DFT results

hybrid DFT (HSE06) predicts that the Sr_{Zr}-Nb_{Zr} associate in m-ZrO2 (charge 0, spin 1/2, about C1 symmetry, nucleus: Zr with 7 O at 2.04 to 2.32 Å, 3.91 Å from the atom with the most spin) (remark: this charge is never the stable one; the sign means little, as η is near 1) has a ⁹¹Zr nuclear quadrupole coupling constant (NQCC) of 24.4 MHz and an asymmetry parameter of the electric-field-gradient (EFG) tensor of 0.94.